Simulation summary

Task: estimate the HISS result for H at an interstitial site in amorphous In-Zn oxide (In:Zn = 1:3 at. ratio) (N = 153 atoms, sample 7, E_F − E_CBM = 0, with respect to ½H2) (remark: a learned potential made the glass; not checked against measurements).
Answer: minimum formation energy among the sites for charge +1 -1.28 eV, formation energy at the most stable site in charge state -1 (hydride only at charge -1) 0.54 eV and defect formation energy at the lowest-energy site (q = -1, OH beside two trapped electrons) 0.13 eV

Task: estimate the DFT-r2SCAN result for Nd-substituted wurtzite AlN (4.17% cation-site substitution) (zero external stress, random alloy modelled by one Al46Nd2N48 SQS) (remark: the same calculation in HSE06 missed its lab check; 4f levels left out).
Answer: calculated band-gap energy (counting any defect levels) 4.36 eV

Task: estimate the RPBE//rev-vdW-DF2 result for AlH2(CH3)* → AlH(CH3)* + H* on Al/Ni-terminated NiAl(110) (remark: the top lies below the separated reactants or products).
Answer: activation energy from the adsorbed reactant -0.01 eV and apparent activation energy relative to the gas-phase reactant -1.60 eV

Task: estimate the DFT-r2SCAN result for an O atom (bonded to 2 Ga and 1 Zn; 3.17 Å from the defect) at interstitial H (charge +1; as a hydroxyl; nearest metals In at 2.6 Å, Zn at 2.7 Å, Zn at 2.7 Å, Zn at 2.7 Å and Ga at 3.3 Å) in low-density a-InGaZnO4 model with ρ = 5.24 g·cm⁻³ (remark: not checked against measurements; a learned potential made the glass; without the cell's charged background, about 0.2 eV higher per unit of positive charge; with the core hole its sign may differ).
Answer: initial-state ΔBE(O 1s) vs. the O mean in the defect-free film 0.40 eV and O 1s binding energy shift in the initial-state approximation, relative to the same atom without the defect -0.02 eV

Task: estimate the ωB97X-D3(BJ) result for gaseous BH2(iPr)⁺ (doublet, cation of: isopropylborane).
Answer: distance from the boron centre to a ligand hydrogen atom 1.184 Å, distance from the boron centre to a ligand carbon atom 1.769 Å, smallest C–B–H bond angle 109 deg, largest carbon–boron–hydrogen bond angle 112 deg and angle subtended at B by two H atoms 132 deg

Q: What does transition-state theory on rev-vdW-DF2//r²SCAN+rVV10 give for MoO2Cl2 adsorbed on a full inhibitor layer of butyltrihydroxysilane (bound by Si(nBu)(OH)3 + H* → SiC4H11O2* + H2O; 2.8 per nm²) on amorphous SiO2 with 4.1 OH/nm² (1.45 nm² surface unit cell, gas-phase pressure of 10 Pa) (remark: not checked against measurements; one patch of a glass that a learned potential made; the slab has a lower form; with estimated vibrations)?
A: The log10 of the fractional coverage of physisorbed or chemisorbed intact molecules in equilibrium with the gas at 400 °C, not counting reactions is -8.0.

Task: estimate the ωB97M-V without VV10//ωB97X-D3(BJ) result for gaseous FeCl2 (name: iron dichloride) (remark: not checked against measurements).
Answer: isotropic static electronic polarizability 8.04 Å3

Task: estimate the DLPNO-CCSD(T)/CBS//B3LYP-D4 plus ωB97M-V/SMD solvation result for Si(OH)2F–OSiH3 + H3O⁺(aq) (Si–O acid hydrolysis, SiO2 cluster model) (1 M etchant, 3 more waters treated explicitly, associative channel) (remark: this method missed its lab check; the change with temperature is unreliable; probably too high, as the hydronium must stay beside the bond).
Answer: log10 of the per-bond transition state theory rate in s⁻¹ at 80 °C in 1 M etchant -3.1 and log10 of the per-bond transition state theory rate in s⁻¹ at 160 °C in 1 M etchant -2.3

Q: What does LAK on r²SCAN geometries give for an O vacancy (charge +1; the missing O was bonded to 1 In and 3 Ga; nearest metals In at 2.0 Å, Ga at 2.1 Å, Ga at 2.2 Å, Ga at 2.4 Å and Ga at 3.1 Å) in amorphous indium gallium oxide with an atomic In:Ga ratio of 1:2 (remark: not checked against measurements; a learned potential made the glass; this form is never the stable one in HSE06)?
A: The standard deviation of the full EPR spectrum due to In, Ga and H hyperfine splittings is 508.6 mT, the standard deviation of the full EPR spectrum due to In, Ga and H hyperfine splittings excluding the largest-contributing nucleus is 15.3 mT and the PR_spin (fraction of cell, ≈180 atoms) is 0.034.

Task: estimate the ωB97X-D3(BJ) result for gaseous MoOBr3 (name: tribromooxomolybdenum).
Answer: Hirshfeld charge of the molybdenum atom 0.67 e, Hirshfeld charge of the oxygen atom -0.27 e, minimum Hirshfeld charge on a single Br atom -0.14 e, max. Hirshfeld charge on one Br atom -0.13 e, Hirshfeld N_α − N_β for the Mo atom 0.76 and Hirshfeld N_α − N_β for the O atom -0.02

Q: What does ωB97M-V//ωB97X-D3(BJ) give for ion-pair dissociation of gaseous Sr(OH) into Sr⁺ and OH⁻ by electron impact (remark: not checked against measurements)?
A: The 0 K thermochemical threshold energy is 7.99 eV.

Q: What does DFT-r2SCAN give for an In atom (bonded to 5 O; 3.47 Å from the defect) at interstitial H (charge -1; as a hydroxyl; nearest metals In at 2.2 Å, Zn at 2.4 Å, Zn at 2.5 Å, In at 2.5 Å and In at 2.9 Å) in amorphous In-Ga-Zn oxide (In:Ga:Zn = 5:1:6) (remark: not checked against measurements; a learned potential made the glass; metals trap two of the electrons, and in HSE06 such forms are almost never as stable as charge +1; includes a lasting rearrangement of the glass; without the cell's charged background, about 0.2 eV higher per unit of positive charge; with the core hole its sign may differ)?
A: The initial-state ΔBE(In 1s) vs. the In mean in the defect-free film is 0.32 eV and the In 1s binding energy shift in the initial-state approximation, relative to the same atom without the defect is -0.01 eV.

Q: What does HSE06 on r²SCAN geometries give for an In atom (bonded to 7 O; 2.79 Å from the defect) at interstitial H (charge +1; as a hydroxyl; nearest metals In at 2.5 Å, In at 2.5 Å, In at 2.7 Å, In at 2.8 Å and In at 2.9 Å) in amorphous In2O3 (remark: such values missed their lab check, which had only other elements; a learned potential made the glass)?
A: The ¹¹⁵In quadrupole coupling C_Q (eQV_zz/h) is -151 MHz.

Task: estimate the optB88-vdW//r²SCAN+rVV10 result for bis(ethylcyclopentadienyl)ruthenium adsorbed on a full inhibitor layer of benzenethiol (bound by PhSH → C6H5* + S* + ½ H2; 1.9 per nm²), less one molecule per cell, on bare ruthenium(0001) (simulation cell cross-section 1.57 nm²) (remark: not checked against measurements; the inhibitors move aside, over an unknown barrier).
Answer: energy change on adsorption of the intact molecule (negative if bound) -1.52 eV

Task: estimate the DFT-HSE06 result for a Bi-for-Si substitution in beta-silicon nitride in P63/m (total magnetic moment 1 μB for q = -2 and 0 μB for q = -3) (remark: it has rearranged away from the named sites; one vibration describes it poorly; such values missed their lab check).
Answer: Huang–Rhys factor in charge state -2, starting from the geometry of charge state -3 32, accepting-mode phonon energy ħΩ for charge state -2, along the -2/-3 configuration coordinate 39 meV, Huang–Rhys factor in charge state -3, starting from the geometry of charge state -2 20, accepting-mode phonon energy ħΩ for charge state -3, along the -2/-3 configuration coordinate 42 meV and luminescence band width at 0 K for capture of a hole by the defect with charge -3 0.47 eV

Task: estimate the ωB97X-D3(BJ) result for the reactant complex of the gas-phase oxidative addition RhCp + HI → RhHCpI (in the S = 1 spin state).
Answer: ΔS with respect to the free reactants at 298 K and 1 bar -113.9 J/(mol K), total Hirshfeld charge of the reactant 1 fragment -0.14 e and excess of spin-up over spin-down electrons on the first reactant's atoms 1.92

Q: What does harmonic transition-state theory on RPBE//rev-vdW-DF2 give for the reaction SiF* → F* + Si* on Ni/Si-terminated NiSi(010) (axes b < a < c)?
A: The log₁₀ of the forward rate constant k_f (s⁻¹) at 200 °C is 2.7, the log₁₀ of the forward rate constant k_f (s⁻¹) at 300 °C is 4.5, the log₁₀ of the forward rate constant k_f (s⁻¹) at 400 °C is 5.7 and the log10 of the reverse rate constant in s⁻¹ at 300 °C, per site at unit coverages is 5.5.

Q: What does r²SCAN + a Boltzmann size-effect model give for hexagonal PtPb (J ⟂ [11-20] within the (0001) surface plane, single crystal, Fuchs-Sondheimer-type diffuse surfaces with p = 0) (remark: not checked against measurements; its bulk resistivity comes from a calculation that missed its lab check)?
A: The ρ_film (5 nm, 295 K) is 22.5 μΩ cm, the ρ_film (10 nm, 295 K) is 17.9 μΩ cm and the ρ_film (20 nm, 295 K) is 15.7 μΩ cm.

Q: What does PBEsol (partly with r²SCAN force constants) + T-matrix and Boltzmann transport give for a Re-for-Ga substitution in gallium arsenide (1 × 10²⁰ neutral defects per cubic centimeter) (remark: the same calculation in r2SCAN missed its lab check; from a small supercell, whose images affect the defect strongly)?
A: The LTC at 300 K with a 20 nm boundary MFP is 5.15 W/m-K, the LTC at 300 K with a 100 nm boundary MFP is 9.97 W/m-K and the LTC at 300 K with a 1000 nm boundary MFP is 16.9 W/m-K.

Q: What does scalar-relativistic CCSD(T) give for an isolated pair of neutral O and Ar atoms (lowest electronic state found, relative to the separate atoms) (remark: not checked against measurements)?
A: The pair potential V(r) at r = 0.8 Å is 74.00 eV, the pair potential V(r) at r = 0.9 Å is 41.66 eV, the pair potential V(r) at r = 1 Å is 23.63 eV, the pair potential V(r) at r = 1.1 Å is 13.58 eV, the pair potential V(r) at r = 1.2 Å is 8.017 eV and the pair potential V(r) at r = 1.3 Å is 4.969 eV.

Q: What does CCSD(T)//ωB97X-D3(BJ) give for dissociative electron ionisation of an isolated IrBr(CO)3 molecule into IrBr(CO)2⁺, neutral CO and 2 outgoing electrons (remark: not checked against measurements)?
A: The 0 K thermochemical threshold energy is 10.81 eV.

Task: estimate the binary-encounter-Bethe (BEB) theory on Hartree-Fock orbitals with an ωB97M-V threshold result for gaseous BEt2 (name: diethylboron) (remark: not checked against measurements).
Answer: total ionisation cross section σ_ion for 8 eV electrons 0.192 Å², total ionisation cross section σ_ion for 10 eV electrons 0.554 Å², total ionisation cross section σ_ion for 12 eV electrons 0.860 Å², total ionisation cross section σ_ion for 15 eV electrons 1.91 Å², total ionisation cross section σ_ion for 20 eV electrons 4.86 Å² and total ionisation cross section σ_ion for 30 eV electrons 9.19 Å²

Task: estimate the DFT-r2SCAN result for an O atom (bonded to 3 In and 1 Ga; 2.61 Å from the defect) at an O vacancy (charge +2; the missing O was bonded to 3 In; nearest metals In at 1.9 Å, In at 2.2 Å, In at 2.6 Å, In at 3.5 Å and In at 3.7 Å) in a-InGaZnO (In:Ga:Zn = 10:1:1) (remark: such values missed their lab check; a learned potential made the glass; the structure isn't a minimum in HSE06; includes a lasting rearrangement of the glass).
Answer: electric quadrupole coupling constant C_Q of the O-17 nucleus 2.66 MHz and EFG tensor asymmetry 0.67

Task: estimate the PBE0-D3(BJ)/SMD//B3LYP-D4 result for the breaking of the Zr-O bond by aqueous F⁻ in zirconium silicate modeled as the cluster Zr(OH)3-OSi(OH)3 (pathway with the entering group first bound to the metal, at 1 M etchant with 3 more explicit waters) (remark: this method missed its lab check; the change with temperature is unreliable; the metal has fewer neighbors than in many solids, so may react far more easily than its film; the metal may hold too few waters; ωB97M-V's barriers on metals are below measured ones; forms with a further bridge, which can be much lower, were left out).
Answer: log10 of the per-bond transition state theory rate in s⁻¹ at 80 °C in 1 M etchant 6.5

Task: estimate the optB88-vdW//rev-vdW-DF2 result for the dissociation of adsorbed Al(CH3CH(CH2)CH3)(Cp) into adsorbed Al(CH3CH(CH2)CH3) and adsorbed Cp on the Al/Sc-terminated Al3Sc(111) surface (remark: this method puts whole depositions too far uphill).
Answer: energy change of the surface reaction, each species adsorbed on its own -0.90 eV

Task: estimate the scalar-relativistic Hartree-Fock result for the In–Bi pair (neutral atoms, isolated) (lowest unrestricted SCF solution located) (remark: unlike r2SCAN's).
Answer: number of spin-up minus spin-down electrons with the atoms 0.45 Å apart 2, number of spin-up minus spin-down electrons with the atoms 0.5 Å apart 2, number of spin-up minus spin-down electrons with the atoms 0.6 Å apart 6 and number of spin-up minus spin-down electrons with the atoms 2 Å apart 2

Task: estimate the ωB97M(2)//PBE0-D3(BJ) result for the gas-phase reaction SiCl3(NH2) → SiCl2(NH2) + Cl.
Answer: BDE at 298 K 466.4 kJ mol⁻¹

Q: What does DFT-HSE06 give for substitutional Zn on an Hf site near the amorphous HfO2/amorphous InGaZn4O7 interface (distance to interface 1 = 1.0 Å, in a-HfO2, O coordination number 5) (remark: one site in one model; this method missed its lab check)?
A: The isotropic 17O hyperfine parameter at the most spin-polarized atom in charge state +1 is -39.9 MHz.

Task: estimate the r²SCAN-D4/SMD//B3LYP-D4 with 12 explicit outer waters result for C2H3N binding to [Co(H2O)6]²⁺ in water (giving [Co(C2H3N)(H2O)5]²⁺ + H2O) (ligand, in any protonation state: acetonitrile) (remark: the same calculation in ωB97M-V/SMD missed its lab check; the method's mean absolute error on like measurements is 1.9 log units).
Answer: log10 of the complex formation constant at 25 °C 1.8

Task: estimate the RPBE on r²SCAN+rVV10 geometries result for a shorted capacitor of polar (Pca21) Hf0.5Zr0.5O2 (001) between IrAl(110) electrodes (8 cation planes thick, ordered alloy, CsCl-type IrAl strained to fit the film, abrupt single-domain model, polarization counted from cubic fluorite) (remark: the same calculation in r2SCAN+rVV10 missed its lab check; includes any change in the interface's bonding).
Answer: n-type SBH difference between polarization states (away from minus toward the electrode) -0.01 eV

Task: estimate the PBEsol at r²SCAN's lattice result for a P-for-Ga substitution in beta-gallium oxide (q = +2, 4-coordinate Ga site, point group Cs).
Answer: mean P–O distance (defect P to 4 O neighbours) 1.568 Å

Q: What does r²SCAN-D4//PBE0-D3(BJ) give for the gas-phase reaction Nb(NEtMe)5 → NbH(NEtMe)4 + MeN=CHMe (remark: not checked against measurements)?
A: The ΔH_298K for the reaction is 130.5 kJ mol⁻¹.